{"compound": "β-Si₃N₄(0001) with surface densities of 6.0 nm⁻² for NH₂ and 6.0 nm⁻² for NH", "system": "band of the Si-N stretch of NH2 bonded to Hf and Si (one mode per cell) at the reacting site after the step N-H* + Hf(NMe2)4 → N-Hf(NMe2)3* + HNMe2, 1.5 nm² cell", "method": "r²SCAN+rVV10", "remark": "the product may have lower forms", "mean length of the bonds involved in the stretch [angstrom]": 1.760, "Cartesian interatomic force constant along the bond [eV/Å²]": 16.8}
{"compound": "Si(100)-(2×1), with one NH2 and one H on each dimer, and every NH2 on the same side of the row", "system": "band of the Si-H stretch of SiH bonded to three Si (one mode per cell) at the reacting site after the step N-H* + Hf(NEtMe)4 → N-Hf(NEtMe)3* + HNEtMe, 1.2 nm² cell", "method": "r²SCAN+rVV10", "remark": "the product may have lower forms", "mean length of the bonds involved in the stretch [angstrom]": 1.490, "Cartesian interatomic force constant along the bond [eV/Å²]": 16.2}
{"compound": "amorphous InGaZnO4 with 6.9 OH per nm²", "system": "band of the O-H stretch of weakly hydrogen-bonded OH bonded to two Zn (one mode per cell) at the reacting site after the step O-H* + TiCl4 → O-TiCl3* + HCl, 1.2 nm² cell", "method": "rev-vdW-DF2", "remark": "one small patch, and a learned potential made the glass; the product may have lower forms", "mean length of the bonds involved in the stretch [angstrom]": 0.974}
{"compound": "OH-terminated α-cristobalite SiO₂(101) with 4.9 single Si-OH groups per nm²", "system": "band of the O-H stretch of OH bonded to Si (one mode per cell) at the reacting site before the step Ta-O-H* + HfCl4 → Ta-O-HfCl3* + HCl (earlier: TaCl5 binds at O-H and loses Cl as HCl, then H2O replaces the grafted group's Cl with OH, releasing HCl (four times)), 1.6 nm² cell", "method": "DFT (PBEsol)", "mean length of the bonds involved in the stretch [angstrom]": 0.979}
{"compound": "hydroxylated α-Al₂O₃(0001) slab bearing 15.3 bridging OH per square nanometer of surface", "system": "band of the antisymmetric C-H stretch of CH3 bonded to O (4 modes per cell) at the reacting site after the step O-H* + SiPh(OMe)3 → O-SiPh(OMe)2* + MeOH, 1.4 nm² cell", "method": "r²SCAN+rVV10", "remark": "the product may have lower forms", "mean length of the bonds involved in the stretch [angstrom]": 1.094, "Cartesian interatomic force constant along the bond [eV/Å²]": 29.5}
{"compound": "Ru(0001) with a (2×2) O adlayer at quarter-monolayer coverage in hcp hollows", "system": "band of the antisymmetric Ti-O stretch of O bonded to three Ru and Ti (mixed with the Ru-O stretch of O bonded to three Ru and Ti; one mode per cell) at the reacting site after the step TiCl4 → TiCl3* + Cl*, 1.0 nm² cell", "method": "r²SCAN+rVV10", "remark": "the product may have lower forms", "mean length of the bonds involved in the stretch [angstrom]": 1.869, "Cartesian interatomic force constant along the bond [eV/Å²]": 10.1, "participation of the named motion in the band [%]": 46}
{"compound": "aminated monoclinic-phase HfO₂(001) surface with 3.8 nm⁻² bridging NH₂ plus 3.8 nm⁻² bridging OH", "system": "band of the symmetric N-H stretch of NH2 bonded to two Hf (one mode per cell) at the reacting site before the step N-H* + SiMe3(NMe2) → N-SiMe3* + HNMe2, 1.1 nm² cell", "method": "DFT (PBEsol)", "mean length of the bonds involved in the stretch [angstrom]": 1.024}
{"compound": "clean Ir(111)", "system": "band of the Mo-Cl stretch of Cl bonded to Mo (one mode per cell) at the reacting site after the step MoO2Cl2 → MoOCl2* + O*, 1.0 nm² cell", "method": "r²SCAN+rVV10", "remark": "the product may have lower forms", "mean length of the bonds involved in the stretch [angstrom]": 2.259, "Cartesian interatomic force constant along the bond [eV/Å²]": 14.2}
{"compound": "(OH + H)/AlN(101̄0) at full coverage (one OH atop each surface Al, one H atop each surface N)", "system": "band of the Al-O stretch of OH bonded to Al (2 modes per cell) at the reacting site after the step O-H* + HfCl4 → O-HfCl3* + HCl, 0.9 nm² cell", "method": "DFT (PBEsol)", "remark": "the product may have lower forms", "mean length of the bonds involved in the stretch [angstrom]": 1.737}